Simulation summary

Calculations on ordered Cs0.75Rb0.25Cl0.25I0.75 in R-3m (ε_biax = +1% in the (10-10) plane) with MACE-MPA-0 (machine-learned potential) yield a strain energy of 0.530 meV per atom and a mean in-plane stress σ∥ (positive = tensile) of 0.182 GPa.